r2SCAN predicts that Pd5Bi2 (space group C2/m) has a ΔHf of -0.26 eV per atom.
PBE predicts that Gd3GaS6 (space group Cmc21) has a ΔHf of -1.76 eV per atom.
r2SCAN gives Co(HF2)F (space group C2/c) a ΔHf of -1.95 eV per atom.
r2SCAN predicts that Li3YCrN3 (space group R-3) has a ΔHf of -0.95 eV per atom.
r2SCAN+rVV10 gives KTl2ZnCl5 (space group P21) a ΔHf of -1.51 eV per atom.
PBE0 predicts that NaTl2InF6 (space group P-3m1) has a ΔHf of -2.34 eV per atom.
PBE gives Ca2Gd (space group P-3m1) a ΔHf of 0.10 eV per atom.
rev-vdW-DF2 gives Cs2Se (space group I4/mmm) a ΔHf of -1.05 eV per atom.
HSE06 predicts that Li3TaO4 (space group I-43m) has a ΔHf of -2.58 eV per atom.
r2SCAN+rVV10 predicts that Cs2SbCl6 (space group Fm-3m) (spin-paired calculation) has a ΔHf of -1.70 eV per atom.
r2SCAN gives Li2MnF6 (space group P6222) a ΔHf of -2.84 eV per atom.
PBE predicts that SrPtCd (space group Pnma) has a ΔHf of -0.68 eV per atom.
PBE gives wurtzite-derived BeCN2 a ΔHf of -0.36 eV per atom.
r2SCAN predicts that Ba3Fe2F10 (space group I4/mmm) has a ΔHf of -3.46 eV per atom.
r2SCAN predicts that NbPdP8 (space group P-31c) has a ΔHf of -0.36 eV per atom.
r2SCAN predicts that SrCaRh4B4 (space group F222) has a ΔHf of -0.67 eV per atom.
r2SCAN gives Ba2DySbO6 (space group Fm-3m) a ΔHf of -2.96 eV per atom.
r2SCAN gives Sr2Ta2W2O13 (space group I4/mmm) a ΔHf of -2.87 eV per atom.
r2SCAN predicts that double perovskite Ca2ScOsO6 has a ΔHf of -2.79 eV per atom.
r2SCAN predicts that RhSn (space group P63/mmc) has a ΔHf of -0.48 eV per atom.
r2SCAN predicts that NaPF6 (space group P21/c) has a ΔHf of -2.96 eV per atom.
PBE predicts that ZnIn2S4 (space group Imma) has a ΔHf of -0.57 eV per atom.
HSEsol predicts that CuSiB6 (space group Pbcn) has a ΔHf of 0.00 eV per atom.
PBE predicts that Ta4IrB4 (space group C2/m) has a ΔHf of -0.75 eV per atom.